Relaxed structures from a DFT study of these cases:
- a 2-atom Nb cluster on Rh(111)
- a single Nb adatom on Rh(111)
- a 3-atom Nb cluster on Rh(111)
- a 4-atom Nb cluster on Rh(111)
- a 5-atom Nb cluster on Rh(111)
- a 6-atom Nb cluster on Rh(111)

They can include metastable forms and reference structures, such as a clean host or a free molecule. Learned potentials proposed many of the starting structures, and made any amorphous part.

A slab (Nb6Rh64, net moment 0.7 μB), relaxed in PBEsol with the first 32 atoms held:
70
Lattice="10.692 0 0 5.346 9.2596 0 0 0 25.047" pbc="T T F"
Rh 1.336 0.772 1.996
Rh 4.01 0.772 1.996
Rh 6.682 0.772 1.996
Rh 9.356 0.772 1.996
Rh 2.673 3.087 1.996
Rh 5.346 3.087 1.996
Rh 8.019 3.087 1.996
Rh 10.692 3.087 1.996
Rh 4.01 5.401 1.996
Rh 6.682 5.401 1.996
Rh 9.356 5.401 1.996
Rh 12.028 5.401 1.996
Rh 5.346 7.716 1.996
Rh 8.019 7.716 1.996
Rh 10.692 7.716 1.996
Rh 13.365 7.716 1.996
Rh 2.673 1.543 4.178
Rh 5.346 1.543 4.178
Rh 8.019 1.543 4.178
Rh 10.692 1.543 4.178
Rh 4.01 3.858 4.178
Rh 6.682 3.858 4.178
Rh 9.356 3.858 4.178
Rh 12.028 3.858 4.178
Rh 5.346 6.173 4.178
Rh 8.019 6.173 4.178
Rh 10.692 6.173 4.178
Rh 13.365 6.173 4.178
Rh 6.682 8.488 4.178
Rh 9.356 8.488 4.178
Rh 12.028 8.488 4.178
Rh 14.702 8.488 4.178
Rh 4.007 2.321 6.331
Rh 6.688 2.328 6.319
Rh 9.36 2.317 6.341
Rh 12.023 2.312 6.341
Rh 5.346 4.633 6.321
Rh 8.021 4.625 6.331
Rh 10.693 4.627 6.347
Rh 6.683 6.942 6.319
Rh 9.353 6.936 6.33
Rh 12.038 6.95 6.349
Rh 4.024 6.952 6.329
Rh 10.688 9.248 6.319
Rh 5.345 9.253 6.312
Rh 8.018 9.255 6.317
Rh 13.364 9.252 6.309
Rh 2.68 4.636 6.351
Rh 3.989 0.772 8.497
Rh 6.584 0.787 8.514
Rh 9.354 0.794 8.519
Rh 2.657 3.092 8.51
Rh 6.696 5.392 8.532
Rh 12.027 5.392 8.512
Rh 10.696 7.721 8.522
Rh 8.072 7.751 8.548
Rh 1.384 0.807 8.57
Rh 5.309 3.036 8.565
Rh 7.995 2.983 8.597
Rh 10.698 3.085 8.564
Rh 3.974 5.417 8.633
Rh 9.427 5.448 8.62
Rh 5.364 7.721 8.557
Rh 13.35 7.674 8.638
Nb 7.838 0.069 10.388
Nb 8.352 4.395 10.385
Nb 10.725 0.271 10.509
Nb 5.294 4.498 10.454
Nb 6.915 6.986 10.557
Nb 4.207 7.107 10.779

A slab (Nb6Rh64), relaxed in PBEsol with the first 32 atoms held:
70
Lattice="10.692 0 0 5.346 9.2596 0 0 0 25.047" pbc="T T F"
Rh 1.336 0.772 1.996
Rh 4.01 0.772 1.996
Rh 6.682 0.772 1.996
Rh 9.356 0.772 1.996
Rh 2.673 3.087 1.996
Rh 5.346 3.087 1.996
Rh 8.019 3.087 1.996
Rh 10.692 3.087 1.996
Rh 4.01 5.401 1.996
Rh 6.682 5.401 1.996
Rh 9.356 5.401 1.996
Rh 12.028 5.401 1.996
Rh 5.346 7.716 1.996
Rh 8.019 7.716 1.996
Rh 10.692 7.716 1.996
Rh 13.365 7.716 1.996
Rh 2.673 1.543 4.178
Rh 5.346 1.543 4.178
Rh 8.019 1.543 4.178
Rh 10.692 1.543 4.178
Rh 4.01 3.858 4.178
Rh 6.682 3.858 4.178
Rh 9.356 3.858 4.178
Rh 12.028 3.858 4.178
Rh 5.346 6.173 4.178
Rh 8.019 6.173 4.178
Rh 10.692 6.173 4.178
Rh 13.365 6.173 4.178
Rh 6.682 8.488 4.178
Rh 9.356 8.488 4.178
Rh 12.028 8.488 4.178
Rh 14.702 8.488 4.178
Rh 8.023 0.004 6.334
Rh 1.338 2.315 6.321
Rh 3.997 2.315 6.334
Rh 6.684 2.314 6.338
Rh 9.354 2.31 6.334
Rh 5.34 4.641 6.334
Rh 8.027 4.632 6.325
Rh 10.696 4.646 6.325
Rh 4.01 6.943 6.321
Rh 6.698 6.94 6.303
Rh 9.36 6.942 6.334
Rh 12.016 6.933 6.324
Rh 8.031 9.248 6.303
Rh 5.355 9.255 6.321
Rh 10.694 9.252 6.326
Rh 13.364 4.63 6.352
Rh 1.336 0.802 8.511
Rh 4.032 0.815 8.528
Rh 6.682 0.799 8.505
Rh 2.664 3.109 8.546
Rh 5.334 3.094 8.484
Rh 7.995 3.073 8.505
Rh 10.681 3.098 8.533
Rh 3.986 5.398 8.546
Rh 6.656 5.361 8.528
Rh 12.028 5.402 8.52
Rh 5.32 7.702 8.51
Rh 7.988 7.734 8.538
Rh 13.349 7.721 8.533
Rh 9.335 5.317 8.59
Rh 10.755 7.776 8.589
Rh 9.347 0.777 8.723
Nb 9.581 6.814 10.35
Nb 2.731 0.154 10.546
Nb 6.577 6.82 10.547
Nb 14.722 8.294 10.549
Nb 10.871 1.622 10.55
Nb 6.055 8.851 12.042

A slab (Nb6Rh64, net moment 6.9 μB), relaxed in r2SCAN+rVV10 with the first 32 atoms held:
70
Lattice="10.7147 0 0 5.3573 9.2792 0 0 0 25.1" pbc="T T F"
Rh 1.339 0.774 2
Rh 4.019 0.774 2
Rh 6.696 0.774 2
Rh 9.376 0.774 2
Rh 2.679 3.093 2
Rh 5.357 3.093 2
Rh 8.036 3.093 2
Rh 10.715 3.093 2
Rh 4.019 5.412 2
Rh 6.696 5.412 2
Rh 9.376 5.412 2
Rh 12.054 5.412 2
Rh 5.357 7.732 2
Rh 8.036 7.732 2
Rh 10.715 7.732 2
Rh 13.393 7.732 2
Rh 2.679 1.546 4.187
Rh 5.357 1.546 4.187
Rh 8.036 1.546 4.187
Rh 10.715 1.546 4.187
Rh 4.019 3.866 4.187
Rh 6.696 3.866 4.187
Rh 9.376 3.866 4.187
Rh 12.054 3.866 4.187
Rh 5.357 6.186 4.187
Rh 8.036 6.186 4.187
Rh 10.715 6.186 4.187
Rh 13.393 6.186 4.187
Rh 6.696 8.506 4.187
Rh 9.376 8.506 4.187
Rh 12.054 8.506 4.187
Rh 14.733 8.506 4.187
Rh 2.688 0.011 6.341
Rh 10.699 0.009 6.334
Rh 1.348 2.321 6.325
Rh 4.013 2.318 6.344
Rh 6.695 2.307 6.336
Rh 8.034 4.633 6.346
Rh 10.719 4.642 6.329
Rh 13.373 4.645 6.344
Rh 5.343 4.655 6.343
Rh 4.014 6.95 6.33
Rh 6.696 6.958 6.344
Rh 9.38 6.964 6.328
Rh 12.053 6.963 6.34
Rh 5.366 0.009 6.367
Rh 9.381 2.32 6.369
Rh 13.393 9.269 6.37
Rh 8.054 3.089 8.545
Rh 8.034 7.726 8.543
Rh 1.329 0.699 8.569
Rh 6.714 0.782 8.588
Rh 9.373 0.783 8.554
Rh 10.692 3.049 8.597
Rh 2.691 3.106 8.594
Rh 5.481 3.144 8.554
Rh 4.029 5.348 8.622
Rh 6.708 5.429 8.553
Rh 9.302 5.445 8.58
Rh 12.047 5.421 8.592
Rh 5.424 7.756 8.565
Rh 10.658 7.76 8.594
Rh 13.439 7.783 8.62
Rh 4.005 0.713 8.687
Nb 4.412 2.262 10.376
Nb 4.284 6.789 10.432
Nb 1.387 2.098 10.484
Nb 10.451 4.617 10.49
Nb 11.987 7.226 10.477
Nb 13.186 4.679 10.84

A slab (Nb6Rh64, net moment 1.3 μB), relaxed in RPBE with the first 32 atoms held:
70
Lattice="10.9002 0 0 5.4501 9.4399 0 0 0 25.5347" pbc="T T F"
Rh 1.362 0.787 2.035
Rh 4.088 0.787 2.035
Rh 6.812 0.787 2.035
Rh 9.538 0.787 2.035
Rh 2.725 3.147 2.035
Rh 5.45 3.147 2.035
Rh 8.175 3.147 2.035
Rh 10.9 3.147 2.035
Rh 4.088 5.506 2.035
Rh 6.812 5.506 2.035
Rh 9.538 5.506 2.035
Rh 12.262 5.506 2.035
Rh 5.45 7.866 2.035
Rh 8.175 7.866 2.035
Rh 10.9 7.866 2.035
Rh 13.625 7.866 2.035
Rh 2.725 1.573 4.259
Rh 5.45 1.573 4.259
Rh 8.175 1.573 4.259
Rh 10.9 1.573 4.259
Rh 4.088 3.933 4.259
Rh 6.812 3.933 4.259
Rh 9.538 3.933 4.259
Rh 12.262 3.933 4.259
Rh 5.45 6.293 4.259
Rh 8.175 6.293 4.259
Rh 10.9 6.293 4.259
Rh 13.625 6.293 4.259
Rh 6.812 8.653 4.259
Rh 9.538 8.653 4.259
Rh 12.262 8.653 4.259
Rh 14.988 8.653 4.259
Rh 2.734 0.01 6.447
Rh 10.888 0.008 6.443
Rh 6.81 2.348 6.442
Rh 1.371 2.361 6.428
Rh 4.081 2.359 6.448
Rh 10.904 4.724 6.43
Rh 13.608 4.725 6.449
Rh 4.086 7.071 6.436
Rh 6.812 7.079 6.447
Rh 9.542 7.084 6.437
Rh 12.263 7.083 6.442
Rh 5.459 0.007 6.465
Rh 9.543 2.36 6.467
Rh 5.437 4.733 6.453
Rh 8.173 4.717 6.45
Rh 13.627 9.429 6.472
Rh 1.352 0.718 8.728
Rh 6.83 0.795 8.712
Rh 9.535 0.797 8.69
Rh 8.191 3.146 8.678
Rh 10.875 3.111 8.732
Rh 2.726 3.162 8.742
Rh 5.572 3.194 8.718
Rh 6.829 5.519 8.688
Rh 9.472 5.531 8.73
Rh 12.253 5.511 8.732
Rh 5.517 7.89 8.724
Rh 8.174 7.859 8.678
Rh 10.849 7.895 8.748
Rh 4.078 0.725 8.822
Rh 4.097 5.438 8.778
Rh 13.663 7.916 8.774
Nb 4.416 2.307 10.533
Nb 4.33 6.927 10.586
Nb 1.368 2.165 10.658
Nb 10.678 4.692 10.68
Nb 12.189 7.294 10.653
Nb 13.403 4.744 11.01

A slab (Nb6Rh64, net moment 4.1 μB), relaxed in r2SCAN+rVV10 with the first 32 atoms held:
70
Lattice="10.7147 0 0 5.3573 9.2792 0 0 0 25.1" pbc="T T F"
Rh 1.339 0.774 2
Rh 4.019 0.774 2
Rh 6.696 0.774 2
Rh 9.376 0.774 2
Rh 2.679 3.093 2
Rh 5.357 3.093 2
Rh 8.036 3.093 2
Rh 10.715 3.093 2
Rh 4.019 5.412 2
Rh 6.696 5.412 2
Rh 9.376 5.412 2
Rh 12.054 5.412 2
Rh 5.357 7.732 2
Rh 8.036 7.732 2
Rh 10.715 7.732 2
Rh 13.393 7.732 2
Rh 2.679 1.546 4.187
Rh 5.357 1.546 4.187
Rh 8.036 1.546 4.187
Rh 10.715 1.546 4.187
Rh 4.019 3.866 4.187
Rh 6.696 3.866 4.187
Rh 9.376 3.866 4.187
Rh 12.054 3.866 4.187
Rh 5.357 6.186 4.187
Rh 8.036 6.186 4.187
Rh 10.715 6.186 4.187
Rh 13.393 6.186 4.187
Rh 6.696 8.506 4.187
Rh 9.376 8.506 4.187
Rh 12.054 8.506 4.187
Rh 14.733 8.506 4.187
Rh 8.041 0.002 6.349
Rh 1.34 2.321 6.334
Rh 9.376 2.314 6.349
Rh 8.044 4.644 6.339
Rh 10.719 4.659 6.337
Rh 12.039 6.946 6.336
Rh 4.017 6.958 6.334
Rh 6.713 6.954 6.317
Rh 5.368 9.273 6.336
Rh 8.048 9.267 6.317
Rh 10.715 9.27 6.339
Rh 4.004 2.32 6.351
Rh 6.699 2.318 6.358
Rh 13.392 4.64 6.369
Rh 5.35 4.651 6.351
Rh 9.38 6.956 6.354
Rh 1.339 0.805 8.536
Rh 4.04 0.82 8.549
Rh 6.696 0.803 8.533
Rh 5.345 3.1 8.511
Rh 8.01 3.079 8.533
Rh 6.668 5.37 8.549
Rh 12.052 5.414 8.547
Rh 5.33 7.717 8.536
Rh 2.669 3.118 8.572
Rh 10.705 3.107 8.561
Rh 9.351 5.319 8.619
Rh 3.991 5.408 8.572
Rh 8.009 7.748 8.569
Rh 13.376 7.734 8.561
Rh 10.783 7.8 8.619
Rh 9.364 0.779 8.755
Nb 9.651 6.8 10.363
Nb 2.739 0.157 10.571
Nb 10.894 1.634 10.572
Nb 6.591 6.828 10.571
Nb 14.746 8.306 10.572
Nb 6.076 8.864 12.095

A slab (Nb6Rh64), relaxed in RPBE with the first 32 atoms held:
70
Lattice="10.9002 0 0 5.4501 9.4399 0 0 0 25.5347" pbc="T T F"
Rh 1.362 0.787 2.035
Rh 4.088 0.787 2.035
Rh 6.812 0.787 2.035
Rh 9.538 0.787 2.035
Rh 2.725 3.147 2.035
Rh 5.45 3.147 2.035
Rh 8.175 3.147 2.035
Rh 10.9 3.147 2.035
Rh 4.088 5.506 2.035
Rh 6.812 5.506 2.035
Rh 9.538 5.506 2.035
Rh 12.262 5.506 2.035
Rh 5.45 7.866 2.035
Rh 8.175 7.866 2.035
Rh 10.9 7.866 2.035
Rh 13.625 7.866 2.035
Rh 2.725 1.573 4.259
Rh 5.45 1.573 4.259
Rh 8.175 1.573 4.259
Rh 10.9 1.573 4.259
Rh 4.088 3.933 4.259
Rh 6.812 3.933 4.259
Rh 9.538 3.933 4.259
Rh 12.262 3.933 4.259
Rh 5.45 6.293 4.259
Rh 8.175 6.293 4.259
Rh 10.9 6.293 4.259
Rh 13.625 6.293 4.259
Rh 6.812 8.653 4.259
Rh 9.538 8.653 4.259
Rh 12.262 8.653 4.259
Rh 14.988 8.653 4.259
Rh 1.363 2.36 6.438
Rh 8.182 4.724 6.444
Rh 10.903 4.738 6.442
Rh 4.087 7.079 6.438
Rh 6.829 7.077 6.422
Rh 12.249 7.068 6.442
Rh 5.462 9.433 6.44
Rh 8.186 9.427 6.422
Rh 10.9 9.432 6.444
Rh 8.181 0.003 6.455
Rh 4.074 2.359 6.45
Rh 6.815 2.358 6.455
Rh 9.537 2.353 6.455
Rh 5.443 4.732 6.451
Rh 13.624 4.721 6.47
Rh 9.541 7.078 6.456
Rh 5.438 3.153 8.643
Rh 1.363 0.823 8.684
Rh 4.109 0.836 8.699
Rh 6.812 0.818 8.669
Rh 8.147 3.132 8.669
Rh 2.716 3.173 8.708
Rh 10.89 3.157 8.708
Rh 4.06 5.501 8.708
Rh 6.781 5.463 8.698
Rh 12.261 5.507 8.684
Rh 5.419 7.848 8.684
Rh 8.149 7.882 8.718
Rh 13.611 7.87 8.708
Rh 9.514 5.41 8.77
Rh 10.972 7.935 8.769
Rh 9.526 0.793 8.921
Nb 9.803 6.927 10.52
Nb 2.763 0.141 10.733
Nb 11.082 1.637 10.745
Nb 6.71 6.976 10.733
Nb 15.024 8.464 10.746
Nb 6.176 9.021 12.293
